Calculated properties

Pt$_{6}$GeSi$_{2}$ (space group P31m), under biaxial strain of +0.75% in the (0001) plane by AM05 (remark: doubtful: the cell's symmetry or starting geometry may have kept it from a lower structure) → density of states within about 0.2 eV of the Fermi energy 0.182 states/eV per atom
Co3PtSi4 (space group R3) by LDA → density of states within about 0.2 eV of the Fermi energy 0.436 states/eV per atom
Li2IrOsO6 (space group R-3) by revTPSS → density of states within about 0.2 eV of the Fermi energy 0.433 states/eV per atom
MnCu$_{5}$ (space group P2/m), +2.25% [001] uniaxial strain by GGA-PBEsol → density of states within about 0.2 eV of the Fermi energy 0.462 states/eV per atom, spin polarization near E$_{F}$ -31.75 %, largest single-site spin moment (m$_{max}$) 3.339 Bohr magnetons
Fe$_{2}$Co$_{3}$Au$_{3}$ (space group Pmmm) by GGA-PBEsol → density of states within about 0.2 eV of the Fermi energy 0.852 states/eV per atom, spin polarization near E$_{F}$ -64.46 %, largest single-site spin moment (m$_{max}$) 2.932 Bohr magnetons
GaS (space group P6$_{3}$/mmc) by r2SCAN+D3(BJ)-ATM → density of states within about 0.2 eV of the Fermi energy 0.268 states/eV per atom, mean Fermi speed 8.722 10⁵ m/s, VRH shear modulus G 48.54 GPa, VRH Young's modulus 119.9 GPa, relative energy E$_{rel}$ (reference: R$\bar{3}$m structure) 373.2 meV per atom
Mn$_{6}$AgZnN$_{2}$ (space group P4/mmm), +3% [110] uniaxial strain by LDA → density of states within about 0.2 eV of the Fermi energy 1.012 states/eV per atom, spin polarization near E$_{F}$ -14.49 %, largest single-site spin moment (m$_{max}$) 2.603 Bohr magnetons, energy relative to the unstrained structure 8.491 meV per atom, tension-positive uniaxial stress 8.558 GPa
Mn$_{2}$AlGa$_{2}$ (space group Cmmm) by GGA-PBEsol → density of states within about 0.2 eV of the Fermi energy 0.609 states/eV per atom, spin polarization near E$_{F}$ -25.58 %, largest single-site spin moment (m$_{max}$) 2.527 Bohr magnetons
NbWS$_{3}$Se (space group P3m1), under biaxial strain of +3% in the (0001) plane by LDA → density of states within about 0.2 eV of the Fermi energy 0.487 states/eV per atom
ordered HfGe$_{0.5}$Si$_{0.5}$Te (space group P$\bar{4}$m2), under biaxial strain of +2% in the (001) plane by r²SCAN (remark: doubtful: it relaxed to a cell whose proportions differ from the given one's by over 8%) → density of states within about 0.2 eV of the Fermi energy 0.194 states/eV per atom, energy relative to the unstrained structure 11.39 meV per atom, average in-plane stress (σ$_{xx}$ + σ$_{yy}$)/2 (tensile > 0) 3.833 GPa
MnMg$_{2}$In (space group Fm$\bar{3}$m) by PW91 → density of states within about 0.2 eV of the Fermi energy 0.654 states/eV per atom, mean Fermi speed 5.224 10⁵ m/s, spin polarization near E$_{F}$ -47.21 %, largest single-site spin moment (m$_{max}$) 3.574 Bohr magnetons
ScZrTaV (space group Pmm2), under biaxial strain of +0.75% in the (001) plane by r²SCAN → density of states within about 0.2 eV of the Fermi energy 0.991 states/eV per atom, mean Fermi speed 3.246 10⁵ m/s
Ni$_{4}$AgCuSn$_{2}$ (space group R$\bar{3}$m) by GGA-PBE → density of states within about 0.2 eV of the Fermi energy 0.586 states/eV per atom
ordered In$_{0.5}$Al$_{0.5}$Bi (space group R3m) by GGA-PBE (remark: doubtful) → density of states within about 0.2 eV of the Fermi energy 0.042 states/eV per atom
RuCoB$_{2}$ (space group P2$_{1}$/m) by GGA-PBEsol → density of states within about 0.2 eV of the Fermi energy 0.530 states/eV per atom
WNBr (space group P$\bar{6}$m2) by r²SCAN → density of states within about 0.2 eV of the Fermi energy 0.805 states/eV per atom